formula	symmetry	case	functional	remark	theoretical smallest direct gap [eV]	observed
monoclinic VNbO₅	Cm	(010) face, film 5.6 angstroms in thickness	RPBE	-	1.880	-
orthorhombic Li₃PS₂Se₂	Fmm2	(110) face, film 11.6 angstroms in thickness	HSE06@PBE	doubtful: the step to a band edge, which was taken from another method's bands, may not hold here	3.256	-
monoclinic GeSi₂N₄	P2₁/m	(010) face, film 7.4 angstroms in thickness	PBE	-	1.046	-
Sb4SSeTe4	Pm	-	HSE06@PBE	-	0.577	-
trigonal CdPbSSe	P3m1	(112̄0) face, film 8.1 angstroms in thickness	HSE06@PBE	-	2.125	-
IrSbS	Pmn21	-	rev-vdW-DF2	-	0.911	-
tetragonal ordered GaP₀.₅As₀.₅	P4̄m2	(100) face, film 9.8 angstroms in thickness	PBEsol+D3	-	1.382	GaP0.5As0.5 (alloy, F-43m): smallest direct gap 2.04 eV (polycrystal, 1e+17 carriers per cm³, 300 K, electroreflectance)
monoclinic SnZrS₄	P2/m	2D sheet, 1L	HSE06	-	1.828	-